Q: What does r2SCAN+U give for Sr4CrNb3O12 (Im-3m)?
A: The computed band-gap energy is 0.00 eV.